Q: What does HSE give for AgNaO₂ (Pmmm, no. 47)?
A: The volume is 13.3 Å³ per atom.

Q: What does r²SCAN give for Pd3In2Sn3 (R-3m)?
A: The volume is 20.6 Å³ per atom.